Calculated properties

| Formula | Case | Method | Remark | Result |
|---|---|---|---|---|
| RuAl(110) (clean surface) | Cl atom (bonded to Si) of intact adsorbed SiHCl3, surface coverage 1.00 nm⁻² | r2SCAN on r2SCAN+rVV10 geometries | at best metastable, as a reacted form is lower | Bader charge on Cl in the ground state -0.74 e |
| monoclinic HfO2 | silver replacing hafnium, total spin moment of 0 μB in the -1 charge state and 1 μB in the -2 charge state | DD-r2SCAN | such values missed their lab check | luminescence band width at 0 K for capture of an electron by the defect with charge -1 0.54 eV |
| 5-layer stack of BN in Ab Bc Cb Bc Ab stacking | stacking listed bottom to top, anions in uppercase | HSE06 on r2SCAN+rVV10 geometries | not checked against measurements | VBM energy at K with the top-side vacuum level set to zero -6.623 eV; layer 1 character of the valence-band maximum (bottom layer = 1) 50 %; layer 2 character of the valence-band maximum (bottom layer = 1) 0.00 %; layer 3 character of the valence-band maximum (bottom layer = 1) 0.00 %; layer 4 character of the valence-band maximum (bottom layer = 1) 0.00 %; layer 5 character of the valence-band maximum (bottom layer = 1) 50 % |
| a 4-atom Cu cluster on bare wurtzite ZnO(10-10) | lowest form found, unreacted with the surface | DFT-PBEsol | the same calculation in r2SCAN+rVV10 missed its lab check; the flat form isn't level | binding energy per atom relative to isolated adatoms (positive = bound) 0.91 eV; ΔE for detaching one adatom to infinite separation on the surface 1.21 eV; formation energy per atom relative to the bulk metal 1.24 eV; per-atom atomisation energy of the adsorbed cluster into gas-phase atoms, leaving the clean slab 2.83 eV; energy required to break up into separate 2- and 2-atom clusters on the surface 0.99 eV |
| L12 ScAl3 | tungsten replacing aluminum | DFT (r2SCAN) | not checked against measurements | P_min, lowest principal value of the elastic dipole tensor P_ij (P > 0 for expansion) -0.3 eV; P_2, elastic dipole tensor eigenvalue with P_1 ≤ P_2 ≤ P_3 (positive for expansion) -0.3 eV; highest principal component of the elastic dipole tensor, P_max (positive for expansion of the host) 4.8 eV |
| amorphous Al2O3 with 7.2×10¹⁴ OH/cm² | H2 adsorbed on a full inhibitor layer of ethanol (bound by EtOH + OH* → C2H5O* + H2O; 5.4 per nm²), supercell area of 1.11 nm² | HSE06-D3(BJ)//r2SCAN+rVV10 | r2SCAN+rVV10 missed its lab check on layers' densities and losses; one patch of a glass that a learned potential made; the reference surface relaxed to a lower form; the slab has a lower form | molecular adsorption energy (negative if bound) -0.08 eV |
| 4H-SiC | chlorine replacing carbon complexed with boron replacing silicon, 4H polytype, charge +2, Cs symmetry, atom: the defect's B, with 3 C as neighbours | HSE06 at r2SCAN's lattice | - | Einstein wavenumber ν̃_E in the stiffest direction with the remaining atoms held fixed 761 cm^-1 |
| clean molybdenum (110) surface | reaction GaMe3 → C3H8Ga* + H* (by C-H scission; GaMe3 = trimethylgallium) at a full inhibitor layer of butanethiol (bound by BuSH → C4H9S* + ½ H2; 5.9 per nm²), supercell area of 1.54 nm² | r2SCAN+rVV10 | not checked against measurements; an unconfirmed saddle | transition-state level, with the zero of energy at the separated reactants 1.94 eV; activation barrier from the adsorbed state 2.35 eV; shift of the transition-state energy by the inhibitor, inhibited less uninhibited surface, each at its best site 3.45 eV |
| the aqueous cleavage of the Sn-O bond of Sn(OH)3-OSn(OH)2CH3 (a cluster model of a tin-oxo resist) by water | 3 further explicit waters, in pure water, hydrolysis | r2SCAN-D4/SMD//B3LYP-D4 | this method missed its lab check; the change with temperature is unreliable; the metal has fewer neighbors than in many solids, so may react far more easily than its film; the metal may hold too few waters; ωB97M-V's barriers on metals are below measured ones; forms with a further bridge, which can be much lower, were left out | base-10 logarithm of the per-bond Eyring rate (s⁻¹) in neat water at 80 °C 6.8; base-10 logarithm of the per-bond Eyring rate (s⁻¹) in neat water at 160 °C 7.9 |
| (10-10)-oriented 180° domain wall in Al0.926Zn0.037Hf0.037N with the wurtzite structure | IDB*-type inversion domain wall (zigzag), one random occupation of a 216-site cell | HSE06 on r2SCAN+rVV10 geometries | not checked against measurements | domain wall formation energy (DWE) 224 mJ/m²; mean barrier for sideways motion of the flat domain wall by one step 483 mJ/m² |
| ZrO2 with the monoclinic P21/c structure, Ba acceptors on 3.12% of the cation sublattice, O-site vacancies (1.56%) providing charge compensation | film constrained in plane to the (001) net of the polar phase, biaxially strained by +1%, own lowest-energy orientation, alloy modeled by one Zr31BaO63 SQS | r2SCAN+rVV10 | - | density ρ 5.818 g cm⁻³; effective frequency of the polar lattice vibrations 330 cm^-1 |
| borosilicate glass with four B to 15 Si (modelled as Si30B8O72) | one Ar atom | transition-state theory on rev-vdW-DF2 on r2SCAN+rVV10 geometries | not checked against measurements; the glass is a bond-switching model; uncertain by an order of magnitude or more; a real film may be far more permeable | dilute-gas permeability at 200 °C (log10 of the value in mol/(m s Pa), median of 5 cells) -25.2; dilute-gas permeability at 400 °C (log10 of the value in mol/(m s Pa), median of 5 cells) -21.9; dilute-gas permeability at 900 °C (log10 of the value in mol/(m s Pa), median of 5 cells) -18.5 |
| the gas-phase dissociation GeCl3(OAc)⁻ → GeCl2(OAc)⁻ + Cl | - | ωB97M-V//ωB97X-D3(BJ) | not checked against measurements | E_diss at 0 K 1.85 eV |
| amorphous multicomponent oxide with In, Ga and Zn cations in a mole ratio of 1:1:4 | O atom (bonded to 1 In and 3 Zn; 2.73 Å from the defect) at interstitial H (charge -1; as H on metal; nearest metals Ga at 1.6 Å, In at 2.2 Å, Zn at 2.5 Å, In at 3.4 Å and Ga at 3.5 Å) | DFT (r2SCAN) | not checked against measurements; a learned potential made the glass; usually not the lowest form at this charge; includes a lasting rearrangement of the glass; without the cell's charged background, about 0.2 eV higher per unit of positive charge; with the core hole its sign may differ | initial-state O 1s core-level shift (CLS) from the mean O binding energy in the defect-free film 0.06 eV; initial-state contribution to the O 1s binding energy shift, referenced to the same atom with no defect present -0.13 eV |
| gaseous NCl2⁻ | triplet, in loosely held pieces, anion of: nitrogen dichloride | ωB97X-D3(BJ) | - | Hirshfeld partial charge on nitrogen -0.23 e; lowest Cl Hirshfeld atomic charge -0.87 e; maximum Cl partial atomic charge (Hirshfeld) 0.10 e; Hirshfeld spin population on the N atom 1.50; minimum Hirshfeld spin population on any Cl atom 0.01; most positive spin population of an individual chlorine atom from Hirshfeld analysis 0.49 |
| Rh vacancy migration along the Σ3 [1-10](111) symmetric tilt GB of RhAl (CsCl structure) | - | DFT-PBEsol | not checked against measurements | diffusion barrier along [1-10] 2.04 eV; diffusion barrier along [11-2] 2.04 eV; lowest activation energy for migration along the boundary minus that in the bulk -1.54 eV; migration barrier in the easiest direction minus the bulk's, plus the segregation energy -1.74 eV |
| gas-phase reaction SnMeCl3 → SnCl3 + Me | - | ωB97M-V//PBE0-D3(BJ) | - | bond strength as the dissociation enthalpy at T = 298 K 286.6 kJ/mol; Gibbs free energy change of the reaction at 298 K and 1 bar 240 kJ/mol; Gibbs free energy change of the reaction at 500 K and 1 bar 207 kJ/mol; Gibbs free energy change of the reaction at 700 K and 1 bar 174 kJ/mol |
| AlH3(NMe3) adsorbed on α-cristobalite SiO2(101) with 4.9 single silanols per nm² | associative (non-dissociative) adsorption at 0.61 nm⁻² | r2SCAN+rVV10 | - | q_ads (Bader, net) 0.11 e; ΔE_vac on adsorption -0.49 eV |
| dipolar dissociation (DD) channel e⁻ + OsO2F → O⁻ + [OsOF]⁺ + e⁻ (gas phase) | - | CCSD(T)//ωB97X-D3(BJ) | not checked against measurements; some of this molecule's thresholds have a large triples correction; a ground state's spin is unsure | thermodynamic threshold (T = 0 K) 14.24 eV |
| reaction Hf(N(CH3)2)2(NH3)* → Hf(N(CH3)2)(NH3)* + N(CH3)2* on Hf/N-terminated HfN(100) | - | r2SCAN+rVV10//rev-vdW-DF2 | the same calculation in rev-vdW-DF2 missed its lab check; the program warned about an electronic state | activation barrier relative to the adsorbed reactant 1.49 eV |
| reaction Nb(N(CH3)2)5(g) + 2 SiH4(g) → NbSi2(s) + 5 CH3NCH2(g) + 13/2 H2(g) | - | ωB97M(2) with measured sublimation enthalpies and rev-vdW-DF2's formation energy of the solid | the same calculation in ωB97M-V missed its lab check | enthalpy of reaction at 298 K 3.55 eV |
| elementary step CH3NH2* + * → CH3NH* + H* on Ru(10-11) | - | harmonic transition-state theory on r2SCAN+rVV10//rev-vdW-DF2 | the same calculation in rev-vdW-DF2 missed its lab check on barriers | log10 k_f(200 °C) in s⁻¹ 4.9; log10 k_f(300 °C) in s⁻¹ 6.3; log10 k_f(400 °C) in s⁻¹ 7.2; log₁₀(k_−1/s⁻¹), reverse step, per site with θ = 1 for each reacting adsorbate, T = 300 °C 1.0; base-10 logarithm of the reactive sticking coefficient at 300 °C 0.0 |
| the gas-phase dissociative ionization e⁻ + CH3I → CH3⁺ + I + 2 e⁻ | - | PBE0-D3(BJ)//ωB97X-D3(BJ) | - | thermodynamic threshold (T = 0 K) 12.36 eV |
| bare Ge(001)-2×1 surface | reaction GeH4(g) → GeH3* + H* (dissociative adsorption; GeH3 goes to the Ge atom and H to the Ga atom) at the two atoms of one dimer (bare Ge and bare Ga), surface supercell of 2.56 nm² | rev-vdW-DF2//r2SCAN+rVV10 | r2SCAN+rVV10 missed its lab check on barriers; a lower path may exist | activation energy from the adsorbed state 0.86 eV; ΔE‡ measured from the infinitely separated reactants 0.55 eV; reverse activation energy 1.40 eV; overall activation energy, largest rise from any state to a later one 0.86 eV |